* Ag2SiTe3 (P21/c): r²SCAN+rVV10 shifted to the HSE06 gap calculated onset energy in excess of the band gap Eg 0.22 eV, energy at which direct absorption first reaches 10 per micrometre 2.07 eV, direct-transition absorption coefficient α(589 nm) 10 per μm, maximum theoretical PV efficiency for a 0.5-micrometer-thick absorber (direct absorption only) 26.7 %
* Ag2Zn2Cl7 (C2/m): r²SCAN+rVV10 shifted to the HSE06 gap calculated onset energy in excess of the band gap Eg 0.08 eV, energy at which direct absorption first reaches 10 per micrometre 0.65 eV, direct-transition absorption coefficient α(589 nm) 7.3 per μm, maximum theoretical PV efficiency for a 0.5-micrometer-thick absorber (direct absorption only) 16.0 %
* LaCuMg2S4 (Cmcm): r²SCAN shifted to the HSE06 gap calculated onset energy in excess of the band gap Eg 0.61 eV, energy at which direct absorption first reaches 10 per micrometre 3.61 eV, direct-transition absorption coefficient α(589 nm) 0.00 per μm, maximum theoretical PV efficiency for a 0.5-micrometer-thick absorber (direct absorption only) 7.4 %
* Na2TmSbSe4 (P2/m): r²SCAN+rVV10 shifted to the HSE06 gap (remark: 4f levels left out) calculated onset energy in excess of the band gap Eg 0.30 eV, energy at which direct absorption first reaches 10 per micrometre 2.63 eV, direct-transition absorption coefficient α(589 nm) 1.2 per μm, maximum theoretical PV efficiency for a 0.5-micrometer-thick absorber (direct absorption only) 17.8 %
* CeY3S6 (P2_1/m): r²SCAN shifted to the HSE06 gap calculated onset energy in excess of the band gap Eg 1.33 eV, energy at which direct absorption first reaches 10 per micrometre 4.07 eV, direct-transition absorption coefficient α(589 nm) 0.93 per μm, maximum theoretical PV efficiency for a 0.5-micrometer-thick absorber (direct absorption only) 12.6 %
* In3UI2Cl6 (C2/m): r²SCAN+U shifted to the HSE06 gap calculated onset energy in excess of the band gap Eg 0.04 eV, energy at which direct absorption first reaches 10 per micrometre 2.24 eV, direct-transition absorption coefficient α(589 nm) 1.3 per μm, maximum theoretical PV efficiency for a 0.5-micrometer-thick absorber (direct absorption only) 12.5 %
* Sn2MoO6 (P321): r²SCAN+U shifted to the HSE06 gap calculated onset energy in excess of the band gap Eg 0.34 eV, energy at which direct absorption first reaches 10 per micrometre 3.43 eV, direct-transition absorption coefficient α(589 nm) 1.7 per μm, maximum theoretical PV efficiency for a 0.5-micrometer-thick absorber (direct absorption only) 15.4 %
* CuVP2S6 (P1): r²SCAN+rVV10 shifted to the HSE06 gap calculated onset energy in excess of the band gap Eg 0.14 eV, energy at which direct absorption first reaches 10 per micrometre 2.33 eV, direct-transition absorption coefficient α(589 nm) 4.5 per μm, maximum theoretical PV efficiency for a 0.5-micrometer-thick absorber (direct absorption only) 20.0 %
* CaAgF6 (P-1): r²SCAN shifted to the HSE06 gap calculated onset energy in excess of the band gap Eg 0.08 eV, energy at which direct absorption first reaches 10 per micrometre 2.29 eV, direct-transition absorption coefficient α(589 nm) 0.00 per μm, maximum theoretical PV efficiency for a 0.5-micrometer-thick absorber (direct absorption only) 12.0 %
* CuScTe2 (P-421m): r²SCAN+rVV10 shifted to the HSE06 gap calculated onset energy in excess of the band gap Eg 0.45 eV, energy at which direct absorption first reaches 10 per micrometre 1.83 eV, direct-transition absorption coefficient α(589 nm) 51 per μm, maximum theoretical PV efficiency for a 0.5-micrometer-thick absorber (direct absorption only) 23.3 %
* Na3PSe3S (R3c): r²SCAN shifted to the HSE06 gap calculated onset energy in excess of the band gap Eg 1.16 eV, energy at which direct absorption first reaches 10 per micrometre 4.23 eV, direct-transition absorption coefficient α(589 nm) 0.00 per μm, maximum theoretical PV efficiency for a 0.5-micrometer-thick absorber (direct absorption only) 2.0 %
* Rb2La2CeS6 (C2/m): r²SCAN+rVV10 shifted to the HSE06 gap calculated onset energy in excess of the band gap Eg 0.16 eV, energy at which direct absorption first reaches 10 per micrometre 2.90 eV, direct-transition absorption coefficient α(589 nm) 0.00 per μm, maximum theoretical PV efficiency for a 0.5-micrometer-thick absorber (direct absorption only) 8.7 %
* RbAg(SeO4)2 (C2/m): r²SCAN shifted to the HSE06 gap calculated onset energy in excess of the band gap Eg 0.05 eV, energy at which direct absorption first reaches 10 per micrometre 2.41 eV, direct-transition absorption coefficient α(589 nm) 0.00 per μm, maximum theoretical PV efficiency for a 0.5-micrometer-thick absorber (direct absorption only) 17.7 %
* PbCeAg2Br8 (P-1): r²SCAN+rVV10 shifted to the HSE06 gap calculated onset energy in excess of the band gap Eg 0.18 eV, energy at which direct absorption first reaches 10 per micrometre 2.16 eV, direct-transition absorption coefficient α(589 nm) 8.5 per μm, maximum theoretical PV efficiency for a 0.5-micrometer-thick absorber (direct absorption only) 27.7 %
* NaCuRe2O8 (C2/m): r²SCAN shifted to the HSE06 gap calculated onset energy in excess of the band gap Eg 0.06 eV, energy at which direct absorption first reaches 10 per micrometre 2.48 eV, direct-transition absorption coefficient α(589 nm) 0.00 per μm, maximum theoretical PV efficiency for a 0.5-micrometer-thick absorber (direct absorption only) 17.9 %
* Sr2InIrO6 (P2_1/c): r²SCAN shifted to the HSE06 gap calculated onset energy in excess of the band gap Eg 0.07 eV, energy at which direct absorption first reaches 10 per micrometre 1.61 eV, direct-transition absorption coefficient α(589 nm) 14 per μm, maximum theoretical PV efficiency for a 0.5-micrometer-thick absorber (direct absorption only) 27.8 %